Calculated properties

trigonal MgZnTe2 (magnesium zinc telluride) in P3m1 | LDA | formation enthalpy -0.60 eV/atom
trigonal Y2InAlN4 (yttrium indium aluminum nitride) in P3m1 | LDA | formation enthalpy -1.43 eV/atom
Li2TaNbO6 in Pmm2 | WC (remark: doubtful: it includes the strain energy of another functional's geometry) | formation enthalpy -2.75 eV/atom
Hf2Fe4InAs in R-3m | revPBE (remark: doubtful: it includes the strain energy of another functional's geometry) | formation enthalpy -0.12 eV/atom
6H-SiC in P63mc, P63mc starting geometry (form 2) | PBE+D3(BJ) | formation enthalpy -0.28 eV/atom [measured: formation enthalpy -65.2 kJ/mol, or -0.338 eV/atom (6H, 298 K)]
hexagonal MoB2 (molybdenum boride) in P63/mmc | SCAN (remark: doubtful: it includes the strain energy of another functional's geometry) | formation enthalpy -0.40 eV/atom [measured: MoB2 (hexagonal, P6/mmm): formation enthalpy -96.3 kJ/mol (298 K)]
tetragonal Sn2GeSi in P-4m2 | PBE+D3(BJ) | formation enthalpy 0.12 eV/atom
Suzuki-type Li6CoCl8 | MACE-MPA-0 (machine-learned potential) | formation enthalpy -1.66 eV/atom